First-principles data

Q: What does HSE06 give for HfPtS₃Te in P3m1 (with the lattice vectors of TiPtS₃Te)?
A: The calculated smallest direct gap is 1.500 eV.

Q: What does HSE06 give for ordered MgTe₀.₂Se₀.₈ in Immm (+2% isotropic strain within the (100) plane)?
A: The calculated smallest direct gap is 1.450 eV, the hole mass (harmonic mean over directions) is 0.409 m_e, the energy relative to the unstrained cell is 6.846 meV/atom and the mean in-plane stress, positive in tension is 2.532 GPa.

Q: What does HSE06 give for PbLiSeF in P4/nmm?
A: The calculated smallest direct gap is 2.207 eV and the hole mass (harmonic mean over directions) is 0.749 m_e.

Q: What does PBEsol+D3 give for Ba₃In₂O₆ in I4/mmm (-1.6% isotropic strain within the (001) plane)?
A: The calculated smallest direct gap is 1.544 eV.

Q: What does sX-LDA give for Ba₂Bi₂Pb in Cmc2₁?
A: The calculated smallest direct gap is 0.432 eV.

Q: What does HSE06+D3 give for hafnium molybdate (HfMo₂O₈) in P3̄m1?
A: The calculated smallest direct gap is 4.937 eV and the hole mass (harmonic mean over directions) is 4.160 m_e.

Task: estimate the HSE06 result for CsMg3CdP3 in Pmm2.
Answer: calculated smallest direct gap 2.209 eV

Task: estimate the HSE06+D3 result for GeF4 in I-43m (at 2 GPa).
Answer: calculated smallest direct gap 8.239 eV and median energy of the optical transitions 16.32 eV

Task: estimate the HSE06 result for AlGaN₇Sc₅ in R3m (-1.5% isotropic strain within the (0001) plane).
Answer: calculated smallest direct gap 2.021 eV

Q: What does GW (G0W0@r2SCAN) give for AlCl₆Sb in C2/m?
A: The calculated smallest direct gap is 6.123 eV.

Q: What does r2SCANh give for Sr8Sn3GeP8 in P1 (on the lattice of Ba8Sn3GeP8)?
A: The calculated smallest direct gap is 1.206 eV.

Q: What does HSE06+D3(BJ) give for MgSc₂Te₄ in R3̄m?
A: The calculated smallest direct gap is 2.311 eV.

Task: estimate the GW (G0W0@r2SCAN) result for auric chloride (AuCl₃) in P2₁/c (+0.5% isotropic strain within the (001) plane).
Answer: calculated smallest direct gap 3.723 eV

Q: What does HSE06 give for ordered Mg₀.₂Cd₀.₄Hg₀.₄Te in Imm2 (+3% isotropic strain within the (001) plane)?
A: The calculated smallest direct gap is 0.873 eV, the energy relative to the unstrained cell is 7.456 meV/atom and the mean in-plane stress, positive in tension is 1.162 GPa.

Task: estimate the HSE06 result for Pb₃S₈Sn₃Zn₂ in Cm (with the lattice vectors of Pb₃Cd₂Sn₃S₈).
Answer: calculated smallest direct gap 1.064 eV

Q: What does rev-vdW-DF2 give for Ti4PtS10 in C2/m (+3% biaxial strain in the (001) plane, other dimensions held)?
A: The calculated smallest direct gap is 0.329 eV.

Q: What does DD-r2SCANH give for H₈SnSr₂ in C2/m (+2% biaxial (001) strain at constant perpendicular cell length)?
A: The calculated smallest direct gap is 4.362 eV.

Task: estimate the PBEsol result for BaHLi₂P in Cmcm.
Answer: calculated smallest direct gap 1.178 eV

Task: estimate the r2SCAN0 result for Ba₅OSb₂Te in P4/mmm.
Answer: calculated smallest direct gap 1.896 eV

Task: estimate the TASK result for BaBiNaZn in F4̄3m.
Answer: calculated smallest direct gap 1.356 eV

Task: estimate the evGW@r2SCAN result for F₂NiSSe₅ in P1 (remark: doubtful: the step to a band edge, which was taken from another method's bands, may not hold here).
Answer: calculated smallest direct gap 2.488 eV

Task: estimate the HSE06 result for Cu₂HgS₂Se₂Sn in C2.
Answer: calculated smallest direct gap 0.539 eV

Task: estimate the evGW@r2SCAN result for Al₅As₄InP₂ in P3m1 (+2% axial strain along [11̄00] at fixed cross-section).
Answer: calculated smallest direct gap 2.051 eV

Task: estimate the HSE06 result for Cd3HgZn4Se8 in R3m.
Answer: calculated smallest direct gap 1.130 eV